At the r²SCAN level, Cu5In (Cmmm) shows a density of states within about 0.2 eV of the Fermi level of 0.304 states/eV per atom.

According to HSE, the (11-20) surface of LaZrPd2Sb2 (P-3m1) (9.1 Å film) has a density of states within about 0.2 eV of the Fermi level of 0.508 states/eV per atom.

At the HSE level, AuIr2Si2(1 0 1) (I4/mmm) (6.9 Å thick film) shows a density of states within about 0.2 eV of the Fermi level of 0.321 states/eV per atom.

At the HSE level, the (0001) surface of Mn (P63/mmc) (5.9 Å film) shows a density of states within about 0.2 eV of the Fermi level of 0.715 states/eV per atom.

According to HLE17, CuPd2Zr(0 0 1) (Pmmn) (9.7 Å thick film) has a density of states within about 0.2 eV of the Fermi level of 0.688 states/eV per atom.

At the GGA-PBEsol level, IrLaMgSi2(1 0 0) (I-4m2) (8.2 Å thick film) shows a density of states within about 0.2 eV of the Fermi level of 0.654 states/eV per atom.

According to r²SCAN, Al6Ni5Ru(0 1 0) (Cmmm) (12.3 Å thick film) has a density of states within about 0.2 eV of the Fermi level of 0.475 states/eV per atom.

According to GGA-PBEsol, Fe3Ni5Pt2(1 1 0) (P4/mmm) (5.5 Å thick film) has a density of states within about 0.2 eV of the Fermi level of 1.260 states/eV per atom, a spin polarisation near the Fermi level of -51.60 % and a largest spin moment on one atom of 3.028 μB.

At the optB88-vdW level, GaNbZn(1 0 0) (P4/nmm) (5.5 Å thick film) (remark: doubtful) shows a density of states within about 0.2 eV of the Fermi level of 0.626 states/eV per atom.

According to optPBE-vdW, Hf2InNi4Zn (P-3m1) has a density of states within about 0.2 eV of the Fermi level of 0.685 states/eV per atom.

According to r²SCAN, the (110) surface of Mg3Sc4Hf (P4/mmm) (4.5 Å film) has a density of states within about 0.2 eV of the Fermi level of 1.157 states/eV per atom.

At the AM05 level, the (11-20) surface of BaCa2Mg2In2 (R-3m) (12.7 Å film) shows a density of states within about 0.2 eV of the Fermi level of 0.796 states/eV per atom.

At the r²SCAN level, Ag2BaS4V(0 1 0) (I222) (10.5 Å thick film) shows a density of states within about 0.2 eV of the Fermi level of 0.198 states/eV per atom, a spin polarisation near the Fermi level of 100 % and a largest spin moment on one atom of 1.676 μB.

At the r²SCAN+D3(BJ) level, Ca3Sr7(1 0 0) (P-1) (11.1 Å thick film) (remark: doubtful) shows a density of states within about 0.2 eV of the Fermi level of 1.366 states/eV per atom.

According to r²SCAN+rVV10, La2RhSn4(1 1 0) (Amm2) (4.8 Å thick film) has a density of states within about 0.2 eV of the Fermi level of 0.547 states/eV per atom.

At the r²SCAN level, the (100) surface of ScZrSi (P4/nmm) (16.0 Å film) shows a density of states within about 0.2 eV of the Fermi level of 0.813 states/eV per atom.